DFT results

According to optB88-vdW, tetragonal YSi$_{2}$ has a density of states within about 0.2 eV of the Fermi level of 0.364 states/eV per atom.
In experiments on Cd0.75Hg0.25Te (alloy, F-43m), the optical gap is 1.03 eV (film, electrodeposited, annealed at 300 C, optical absorption). At the PBE0-1/3 level, HgCd$_{3}$Te$_{4}$ (Amm2, no. 38) shows a theoretical band gap of 2.1 eV.
According to r²SCAN, CO$_{2}$ (Pbcn, no. 60) has a mean electron mass of 0.72 m_e.
According to HSE06, Ti$_{2}$HfN$_{2}$ (Immm, no. 71) has a theoretical band gap of 0.0 eV.